DFT-r2SCAN gives H at an interstitial site in Ti2Fe3Zn (P-3m1, #164) a H binding energy (one added atom) of 0.17 eV, a volume change on inserting one H atom of 2.8 Å^3, a difference in total cell magnetic moment (with minus without one interstitial H atom) of 0.71 μB and a net moment loss −ΔM on addition of one H atom of -0.71 μB.
r2SCAN+rVV10 gives CuGe2SiSbTe (P3m1, #156) a calculated bandgap of 0.0 eV.
DFT-r2SCAN predicts that VMo3C3 (Pm-3m) has a ρ of 8.16 g/cc, an energy relative to competing phases of 168 meV/atom, a crystal binding energy relative to isolated atoms of 6.46 eV/atom and a total DOS at the Fermi energy of 0.54 per eV per atom.
DFT-r2SCAN gives the (101) surface plane of orthorhombic CaNbO3 a surface energy γ of 1.4 J/m2.
DFT-r2SCAN predicts that Mg7AlO7 (P4/mmm, #123) has a volume per atom of 10 Å³ per atom.
r2SCAN+rVV10 predicts that arsenic monosulfide (Pbcn, #60) has a shear modulus of elasticity of 16 GPa and a Young's modulus of 39 GPa.
DFT-r2SCAN gives La3HfN4 (R-3m, #166) a volume per atom of 16 Å³ per atom.
DFT-HSE06 gives antifluorite lithium telluride a calculated minimum direct energy gap of 4.02 eV.